First-principles data

## polar orthorhombic (Pca21) Hf0.5Zr0.5O2 with Lu on 12.5% of the cation sites and compensating vacancies on 3.12% of the O sites, stress-free, one quasi-random Hf14Zr14Lu4O62 cell, uniform polarization reversal with oxygen crossing the cation planes, through Pbcm
r²SCAN+rVV10 results
remark: not checked against measurements
polarization switching barrier: 170.2 meV per formula unit
ΔE between final and initial polarization states, E_final − E_initial, with dopants kept on their original sites: 15.4 meV per formula unit
spontaneous polarization Ps (half the switched charge along c): 70.6 μC/cm²

## Σ = 11 (441)/(-2-25) asymmetrical tilt boundary about the [1-10] axis in f.c.c. copper
RPBE results
remark: not checked against measurements; a lower structure may exist; the work of separation may be too high; may not be converged; may depend on the cell's size
separation energy: 2.12 J m⁻²

## gas-phase dissociative ionization e⁻ + Hdmap → CH2NMe2⁺ + CH3CHOH + 2 e⁻, parent molecule: 1-dimethylamino-2-propanol
CCSD(T)//ωB97X-D3(BJ) results
thermodynamic threshold energy at 0 K: 8.90 eV

## HfZrO4 [Pc], Pt on Hf's site, net spin 0 μB at charge 0 and 1 μB at charge -1
HISS results
remark: the host also self-traps holes; such values missed their lab check
emission linewidth at 0 K for hole capture by the -1 charge state: 0.50 eV

## a-InGaZnO4 at a low density of 5.53 g/cm³, O atom (bonded to 2 Ga and 1 Zn; 3.37 Å from the defect) at an O vacancy (charge 0; the missing O was bonded to 1 In, 1 Ga and 1 Zn; nearest metals Ga at 1.5 Å, Zn at 1.7 Å, In at 2.1 Å, Ga at 2.8 Å and Ga at 3.3 Å)
DFT (r2SCAN) results
remark: not checked against measurements; a learned potential made the glass; with the core hole its sign may differ
initial-state contribution to the O 1s binding energy shift from the average over O atoms in the defect-free film: -0.36 eV
initial-state O 1s core-level binding energy shift relative to the same atom in the defect-free structure: 0.00 eV

## aqueous conversion of [Ge(C2H5O2)(OH)3] (tetrahedral, singlet, ligand bound by 1 alcohol O, protonated at alcohol O) to [Ge(C2H4O2)(OH)2] (tetrahedral, singlet, ligand bound by 2 alcohol O), balanced by liquid water; ligand, in any protonation state: ethylene glycol
PBE0-D3(BJ)/SMD//B3LYP-D4 with no outer waters results
remark: not checked against measurements
standard free energy change ΔG° at 25 °C: 6.1 kJ/mol

## the gas-phase dissociation CFBr2 → CFBr + Br
PBE0-D3(BJ)//ωB97X-D3(BJ) results
remark: not checked against measurements
bond dissociation energy at 0 K: 2.18 eV

## Ir(111) with a terrace Br density of 3.9 per nm², etch step *IrBr2 + *Br → IrBr3(g) (the Ir is an adatom, and takes Br from the terrace), 1.02 nm² cell
r²SCAN+rVV10 results
remark: the saddle may be that of another motion
zero-point-energy contribution to the activation barrier: 0.00 eV

## cleavage of the Al–O bond by H3PO4 in water for the Al(OH)2(H2O)-OAl(OH)2(H2O) cluster model of Al2O3, 3 further explicit waters, etchant at 1 mol/L, a path on which the metal first binds the new group
LC-ωPBE-D3(BJ)/SMD//B3LYP-D4 results
remark: this method missed its lab check; the metal has fewer neighbors than in many solids, so may react far more easily than its film; the metal may hold too few waters; ωB97M-V's barriers on metals are below measured ones; forms with a further bridge, which can be much lower, were left out
Δ‡G at 25 °C (greatest increase from the reactants or any preceding local minimum): 50.8 kJ/mol
log₁₀(k_TST/s⁻¹) per bond (25 °C, [etchant] = 1 M): 3.9

## amorphous oxide of In and Ga in the atomic ratio 1:1, O atom (neighbours Ga at 1.87 Å (which has 4 O), In at 2.04 Å (4 O), In at 2.20 Å (4 O); 2.53 Å from the defect) at an O vacancy (charge 0; the missing O was bonded to 3 In; nearest metals In at 1.8 Å, In at 2.0 Å, In at 2.0 Å, Ga at 3.2 Å and In at 3.6 Å), 1 eV broadening, energy scale calibrated to ZnO's measured peak
LAK with a full core hole on r²SCAN geometries results
remark: such values missed their lab check; a learned potential made the glass
leading-edge position of the O K-edge XAS at σ_abs = 0.25 Mb: 531.13 eV
centroid energy of the O K-edge absorption spectrum between 528 and 548 eV: 538.58 eV
X-ray absorption peak energy Ep (O K edge, 1st of 3 peaks): 533.0 eV
O K-edge absorption peak energy (2nd of 3 peaks): 536.1 eV
O K-edge absorption peak energy (3rd of 3 peaks): 542.3 eV

## hydroxylated monoclinic HfO2(-111), with 2.3 terminal OH and 2.3 bridging OH per nm², O atom (bonded to C, and to Hf of the surface; O-C 1.28 Å, O-surface Hf 2.22 Å) of intact adsorbed Mo(CO)6, coverage 0.76 per nm²
r²SCAN ΔSCF on r²SCAN+rVV10 geometries results
remark: not checked against measurements; a bond of the surface opens
core-level O 1s binding-energy shift (relative to O bonded to C in gaseous hexacarbonylmolybdenum): -3.29 eV
initial-state part of the O 1s shift (relative to O bonded to C in gaseous hexacarbonylmolybdenum): -2.14 eV
final-state (screening) part of the O 1s shift (relative to O bonded to C in gaseous hexacarbonylmolybdenum): -1.15 eV

## decomposition of surface-bound Al(N(CH3)3) to an adsorbed aluminum atom and adsorbed N(CH3)3 on the rhodium (111) surface
optB88-vdW//rev-vdW-DF2 results
remark: the same calculation in rev-vdW-DF2 missed its lab check
forward barrier Ea,fwd, referenced to the adsorbed reactant: 1.07 eV